According to DFT-PBEsol, HfIrNi (space group P21/m) has a volume per atom of 15.4 Å^3/atom. According to rMS-RPBEl, the Al_Hf^× defect (site 2 of 5) in tetragonal Al3Hf12Zr (space group P4/mmm) (32-atom cell, from the pure elements) (remark: doubtful: it includes the strain energy of another functional's geometry) has an E_f of -0.29 eV. According to DFT-PBEsol, the Cd_Zn defect in monoclinic O7Si2SnZn (space group C2/c) (1 in 4) has a calculated largest energy gap near the Fermi level of 2.770 eV and a calculated HOMO-LUMO gap of 2.770 eV. According to DFT-PBEsol, a film, in (110) orientation, of Al2CrMn (about 10 Å thick, with In for the outermost Al) has a density of states within about 0.2 eV of the Fermi energy of 0.604 states/eV per atom, a degree of spin polarisation around EF of 5.64 % and a maximum site-projected spin moment of 0.430 μ_B. At the DFT-r2SCAN level, the Bi_Te defect in cubic Cu3NiTe4 (space group P-43m) (1 in 16) shows a ΔE_sub of 0.79 eV. At the DFT-r2SCAN level, monoclinic MoRu6 (space group C2/m) shows a ΔHf of 0.09 eV/atom. At the PBEsol+DMFT level, Hg substituting for Ag in AgCrP2S6 (space group P2/c) (1 in 4) (remark: not the ground state) shows a maximum PM-phase persistent d-shell moment of 3.617 μ_B and a largest instantaneous d-electron local moment of 3.766 μ_B. According to DFT-r2SCAN, rhombohedral Sb4Te3(11-20) (space group R-3m) (10.8 Å film) has a mean nearest-neighbour (NN) spacing of 2.864 Å, a film thickness measured between the outermost atomic centers of 8.737 Å and a min. internuclear distance of 2.746 Å.